We ran r2SCAN+rVV10 on tetragonal (P42/nmc) ZrO2 with Sc on 6.25% of the cation sites and compensating vacancies on 1.56% of the O sites (clamped to the polar phase's (111) plane at +2% biaxial strain, in its own lowest orientation, one quasi-random Zr30Sc2O63 cell) (remark: this method missed its lab check; the tetragonal cell is distorted, and is tetragonal only on average) and found that its energy relative to the polar orthorhombic Pca2_1 film is 4.1 meV per formula unit.

We ran DFT (LDA) on antipolar orthorhombic Pbca HfO$_{2}$ (in-plane lattice fixed to the polar phase's (111) plane at -3% biaxial strain, most stable orientation of this phase) (remark: not checked against measurements) and found that its energy relative to the polar orthorhombic Pca2_1 film is -27.5 meV per formula unit.

When Ge-substituted ZrO$_{2}$ (monoclinic, P21/c) with a Ge cation fraction of 6.25% (ε$_{xx}$ = ε$_{yy}$ = +2% referred to the polar phase's (111) plane, this phase's own lowest-energy orientation, one SQS realization, Zr$_{30}$Ge$_{2}$O$_{64}$) is calculated with DFT (PBEsol) (remark: not checked against measurements; the polar phase is strongly distorted), the energy relative to the polar orthorhombic Pca2_1 film is -3.3 meV per formula unit.

When vacancy-compensated Ca-doped ZrO$_{2}$ in the antipolar Pbca structure, 3.12% Ca on cation sites, 1.56% V_O on O sites (ε$_{xx}$ = ε$_{yy}$ = +1% referred to the polar phase's (001) plane, this phase's own lowest-energy orientation, one SQS realization, Zr$_{31}$CaO$_{63}$) is calculated with DFT (r2SCAN) (remark: not checked against measurements), the energy relative to the polar orthorhombic Pca2_1 film is -11.6 meV per formula unit.

We ran DFT (LDA) on HfO$_{2}$ (polar orthorhombic Pca2₁) doped with Ba on 3.12% of the cation sublattice and charge-balanced by vacancies on 1.56% of O sites (ε$_{xx}$ = ε$_{yy}$ = +1% referred to the polar phase's (001) plane, this phase's own lowest-energy orientation, one SQS realization, Hf$_{31}$BaO$_{63}$) (remark: not checked against measurements) and found that its energy relative to the polar orthorhombic Pca2_1 film is -5.7 meV per formula unit.

We ran DFT (PBEsol) on HfO$_{2}$ (polar orthorhombic Pca2₁) doped with Mg on 3.12% of the cation sublattice and charge-balanced by vacancies on 1.56% of O sites (ε$_{xx}$ = ε$_{yy}$ = 0% referred to the polar phase's (111) plane, this phase's own lowest-energy orientation, one SQS realization, Hf$_{31}$MgO$_{63}$) (remark: not checked against measurements) and found that its energy relative to the polar orthorhombic Pca2_1 film is 0.0 meV per formula unit.

When HfO$_{2}$ (polar orthorhombic Pca2₁) doped with Ca on 3.12% of the cation sublattice and charge-balanced by vacancies on 1.56% of O sites (ε$_{xx}$ = ε$_{yy}$ = +3% referred to the polar phase's (111) plane, this phase's own lowest-energy orientation, one SQS realization, Hf$_{31}$CaO$_{63}$) is calculated with HSE06 on r2SCAN+rVV10 geometries (remark: not checked against measurements), the energy relative to the polar orthorhombic Pca2_1 film is 0.0 meV per formula unit.

We ran DFT (LDA) on the tetragonal (P42/nmc) phase of Hf$_{0.5}$Zr$_{0.5}$O$_{2}$ doped with Sc on 6.25% of cation sites, with 1.56% of the O sites vacant for charge compensation (ε$_{xx}$ = ε$_{yy}$ = 0% referred to the polar phase's (001) plane, this phase's own lowest-energy orientation, one SQS realization, Hf$_{15}$Zr$_{15}$Sc$_{2}$O$_{63}$) (remark: the same calculation in r2SCAN+rVV10 missed its lab check) and found that its energy relative to the polar orthorhombic Pca2_1 film is 30.3 meV per formula unit.

We ran DFT (PBEsol) on vacancy-compensated Y-doped Hf$_{0.5}$Zr$_{0.5}$O$_{2}$ (monoclinic, P21/c) with 6.25% Y on cation sites and 1.56% vacancies on O sites (ε$_{xx}$ = ε$_{yy}$ = +2% referred to the polar phase's (111) plane, this phase's own lowest-energy orientation, one SQS realization, Hf$_{15}$Zr$_{15}$Y$_{2}$O$_{63}$) (remark: not checked against measurements) and found that its energy relative to the polar orthorhombic Pca2_1 film is -7.5 meV per formula unit.

We ran DFT (PBEsol) on monoclinic (P21/c) Hf0.5Zr0.5O2 with Ge on 6.25% of the cation sites (clamped to the polar phase's (111) plane at -1% biaxial strain, in its own lowest orientation, one quasi-random Hf15Zr15Ge2O64 cell) (remark: not checked against measurements; the monoclinic phase is strongly distorted) and found that its energy relative to the polar orthorhombic Pca2_1 film is -9.4 meV per formula unit.

We ran HSE06 on r2SCAN+rVV10 geometries on vacancy-compensated Ca-doped Hf$_{0.5}$Zr$_{0.5}$O$_{2}$ in the antipolar Pbca structure, 3.12% Ca on cation sites, 1.56% V_O on O sites (ε$_{xx}$ = ε$_{yy}$ = +2% referred to the polar phase's (001) plane, this phase's own lowest-energy orientation, one SQS realization, Zr$_{16}$Hf$_{15}$CaO$_{63}$) (remark: not checked against measurements) and found that its energy relative to the polar orthorhombic Pca2_1 film is -17.1 meV per formula unit.

We ran HSE06 on r2SCAN+rVV10 geometries on tetragonal (P42/nmc) Hf$_{0.5}$Zr$_{0.5}$O$_{2}$ doped with 6.25 at.% Ti (cation basis) (ε$_{xx}$ = ε$_{yy}$ = -3% referred to the polar phase's (111) plane, this phase's own lowest-energy orientation, one SQS realization, Hf$_{15}$Zr$_{15}$Ti$_{2}$O$_{64}$) (remark: the same calculation in r2SCAN+rVV10 missed its lab check; the tetragonal cell is distorted, and is tetragonal only on average) and found that its energy relative to the polar orthorhombic Pca2_1 film is -48.4 meV per formula unit.

We ran DFT (r2SCAN) on antipolar orthorhombic (Pbca) Hf0.5Zr0.5O2 with Ga on 6.25% of the cation sites and compensating vacancies on 1.56% of the O sites (clamped to the polar phase's (111) plane at +1% biaxial strain, in its own lowest orientation, one quasi-random Hf15Zr15Ga2O63 cell) (remark: not checked against measurements) and found that its energy relative to the polar orthorhombic Pca2_1 film is 3.4 meV per formula unit.

When antipolar orthorhombic Pbca Hf$_{0.5}$Zr$_{0.5}$O$_{2}$ (ε$_{xx}$ = ε$_{yy}$ = +3% referred to the polar phase's (111) plane, this phase's own lowest-energy orientation, one SQS realization, Hf$_{16}$Zr$_{16}$O$_{64}$) is calculated with DFT (PBEsol) (remark: not checked against measurements), the energy relative to the polar orthorhombic Pca2_1 film is 3.0 meV per formula unit.

We ran r2SCAN+rVV10 on monoclinic (P21/c) HfO2 with Al on 6.25% of the cation sites and compensating vacancies on 1.56% of the O sites (clamped to the polar phase's (001) plane at +1% biaxial strain, in its own lowest orientation, one quasi-random Hf30Al2O63 cell) (remark: not checked against measurements) and found that its energy relative to the polar orthorhombic Pca2_1 film is -41.0 meV per formula unit.

When Hf$_{0.5}$Zr$_{0.5}$O$_{2}$ (polar orthorhombic Pca2₁) doped with Mg on 3.12% of the cation sublattice and charge-balanced by vacancies on 1.56% of O sites (ε$_{xx}$ = ε$_{yy}$ = -3% referred to the polar phase's (001) plane, this phase's own lowest-energy orientation, one SQS realization, Zr$_{16}$Hf$_{15}$MgO$_{63}$) is calculated with DFT (PBEsol) (remark: not checked against measurements), the energy relative to the polar orthorhombic Pca2_1 film is -58.8 meV per formula unit.

When cation-codoped polar orthorhombic ZrO$_{2}$ containing Y (6.25% of cation sites) and Nb (6.25% of cation sites) (ε$_{xx}$ = ε$_{yy}$ = 0% referred to the polar phase's (001) plane, this phase's own lowest-energy orientation, one SQS realization, Zr$_{28}$Y$_{2}$Nb$_{2}$O$_{64}$) is calculated with DFT (PBEsol) (remark: not checked against measurements), the energy relative to the polar orthorhombic Pca2_1 film is 0.0 meV per formula unit.

When Hf$_{0.5}$Zr$_{0.5}$O$_{2}$ (polar orthorhombic Pca2₁) doped with Gd on 6.25% of the cation sublattice and charge-balanced by vacancies on 1.56% of O sites (ε$_{xx}$ = ε$_{yy}$ = -2% referred to the polar phase's (001) plane, this phase's own lowest-energy orientation, one SQS realization, Hf$_{15}$Zr$_{15}$Gd$_{2}$O$_{63}$) is calculated with DFT (LDA) (remark: not checked against measurements), the energy relative to the polar orthorhombic Pca2_1 film is -24.5 meV per formula unit.

We ran DFT (PBEsol) on Ti:HfO$_{2}$ in the non-polar Pbcn phase, 6.25% Ti on cation sites (ε$_{xx}$ = ε$_{yy}$ = +2% referred to the polar phase's (111) plane, this phase's own lowest-energy orientation, one SQS realization, Hf$_{30}$Ti$_{2}$O$_{64}$) (remark: not checked against measurements) and found that its energy relative to the polar orthorhombic Pca2_1 film is 33.7 meV per formula unit.

When baddeleyite-type (P21/c) HfO$_{2}$ with 1.56% of O sites left empty and no charge compensation of the vacancies (in-plane lattice fixed to that of the (111)-oriented polar phase under +2% biaxial strain, own lowest-energy orientation, Hf$_{32}$O$_{63}$ supercell) is calculated with DFT (LDA) (remark: not checked against measurements), the energy relative to the polar orthorhombic Pca2_1 film is -15.2 meV per formula unit.

When vacancy-compensated Sr-doped HfO$_{2}$ in the antipolar Pbca structure, 3.12% Sr on cation sites, 1.56% V_O on O sites (ε$_{xx}$ = ε$_{yy}$ = 0% referred to the polar phase's (111) plane, this phase's own lowest-energy orientation, one SQS realization, Hf$_{31}$SrO$_{63}$) is calculated with r2SCAN+rVV10 (remark: not checked against measurements), the energy relative to the polar orthorhombic Pca2_1 film is -18.4 meV per formula unit.

When antipolar orthorhombic (Pbca) ZrO2 with Sr on 3.12% of the cation sites and compensating vacancies on 1.56% of the O sites (clamped to the polar phase's (111) plane at 0% biaxial strain, in its own lowest orientation, one quasi-random Zr31SrO63 cell) is calculated with DFT (PBEsol) (remark: not checked against measurements), the energy relative to the polar orthorhombic Pca2_1 film is -9.8 meV per formula unit.

When tetragonal (P42/nmc) ZrO2 with Ce on 6.25% of the cation sites (clamped to the polar phase's (111) plane at -2% biaxial strain, in its own lowest orientation, one quasi-random Zr30Ce2O64 cell) is calculated with r2SCAN+rVV10 (remark: this method missed its lab check), the energy relative to the polar orthorhombic Pca2_1 film is -0.9 meV per formula unit.

When ZrO$_{2}$ (polar orthorhombic Pca2₁) doped with Ba on 3.12% of the cation sublattice and charge-balanced by vacancies on 1.56% of O sites (ε$_{xx}$ = ε$_{yy}$ = +2% referred to the polar phase's (111) plane, this phase's own lowest-energy orientation, one SQS realization, Zr$_{31}$BaO$_{63}$) is calculated with DFT (PBEsol) (remark: not checked against measurements), the energy relative to the polar orthorhombic Pca2_1 film is 0.0 meV per formula unit.